Crystal; Space group; Functional; Remark; Formation energy per atom [eV per atom]
intermetallic MoTaW4; Cmmm, no. 65; PET-OMAD-S (machine-learned potential); -; 0.0
Mo5Pt; Cmmm; HSE06; doubtful: it includes the strain energy of another functional's geometry; 0.1
WMoRh2; P4/mmm; SOGGA; -; -0.2
intermetallic WAgNi4; F-43m, no. 216; HSE06; -; 0.3
magnesium cadmium mercury sulfide MgCd2HgS4; Pm, no. 6; LDA; doubtful: it includes the strain energy of another functional's geometry; -0.8
YPdGe2; R-3m; HSE06; doubtful: it includes the strain energy of another functional's geometry; -0.8
Po3TeSe8; C2, no. 5; rVV10; -; 0.0
intermetallic Fe2Pd5Pt; I4/mmm, no. 139; SevenNet-l3i5 (machine-learned potential); -; -0.2
tantalum tungsten boride TaW2B6; R-3m, no. 166; HSE06; -; -0.3
K2SrIn; P4/mmm; mBEEF; -; 0.1
magnesium lanthanum copper phosphide MgLaCuP2; P3m1, no. 156; LDA; -; -0.9
B2CTe; I-42d; PET-OMat-S (machine-learned potential); -; 0.5